compound & symmetry & case & functional & result \\
\hline
FeGeHf & P4/nmm, No. 129 & (001) surface plane, 12.4 Å film & r2SCAN-L & work function 3.5 eV \\
As4Ba3Ir3NiRu2Sb2 & P1, No. 1 & - & r2SCAN & density 8.791 g/cm³; mean distance to the nearest neighbour 2.640 Å; lattice constant a 5.944 Å; lattice constant b 7.127 Å; lattice constant c 9.279 Å; mean distance from As to its 4 nearest neighbours 2.427 Å \\
Au6CuIn2 & P42/mnm, No. 136 & - & PET-OMat-S (machine-learned potential) & lowest optical phonon at the zone centre (negative if imaginary) 31.90 cm⁻¹ \\
As2Ga2In3Sb3 & C2, No. 5 & Se_As center (next to 4 In), 1 in 6 & MACE-MPA-0 (machine-learned potential) & substitution energy -0.4 eV \\